compound  symmetry  system  method  remark  result
orthorhombic zirconium silicide (ZrSi2)  Cmcm, orthorhombic  Y-for-Zr substitution (Y(Zr))  RPBE on r2SCAN geometries  not checked against measurements  solution energy (against bulk Y and bulk Zr) 0.49 eV
gallium zinc oxide (amorphous, 5 Ga per 1 Zn)  -  Zn atom (bonded to 5 O and 1 H; to 6 O without the defect; 2.05 Å from the defect) at interstitial H (charge -1; as H on metal; nearest metals Ga at 1.6 Å, Zn at 2.0 Å, Ga at 3.1 Å, Zn at 3.1 Å and Zn at 3.2 Å)  r2SCAN  such values missed their lab check; a learned potential made the glass; usually not the lowest form at this charge; includes a lasting rearrangement of the glass  quadrupole coupling C_Q of ⁶⁷Zn -14.3 MHz; field-gradient asymmetry η 0.85
bare θ-TaN(0001), ending in Ta  -  ordered monolayer of the thiol C6H6S (R-SH → RS* + ½ H2, R = phenyl), 3.36 molecules per nm², 1 per cell  BEEF-vdW on rev-vdW-DF2 geometries  this kind of calculation missed its lab check; such changes were mostly too negative; a ring has leant over, and binds through its carbons  change in work function on coating -1.75 eV
gas-phase dissociative electron attachment e⁻ + Hf(vinyl)(NMe2)3 → Hf(NMe2)3⁻ + C2H3  -  -  ωB97M-V//ωB97X-D3(BJ)  not checked against measurements  thermochemical threshold energy at 0 K 3.85 eV
bare Pt(111) surface  -  reaction C5H5* → C5H4* + H* (ligand's decomposition on a metal; following CpH → C5H5* + H), 1.07 nm² cell  RPBE//r2SCAN+rVV10  not checked against measurements; its electronic state is in doubt  reaction energy 0.86 eV; reaction energy (to the product, at the best site found) 0.68 eV
indium gallium oxide (amorphous, 1 In per 2 Ga)  -  O atom (bonded to 2 In and 2 Ga at 1.90 to 2.49 Å), defect-free, quenched sample 6  r2SCAN  such values missed their lab check; a learned potential made the glass  quadrupole coupling C_Q of ¹⁷O -3.45 MHz; field-gradient asymmetry η 0.81
fluorite CaF2  -  Au interstitial defect (Au(i))  HSE06  -  distance from the Au atom to its nearest neighbour, F (charge +1) 2.41 Å
Hf on Ta's site in amorphous Ta39Al14N47  -  mean over sites  RPBE on r2SCAN geometries  not checked against measurements; a learned potential made the glass  substitution energy (against bulk Hf and bulk Ta) -0.87 eV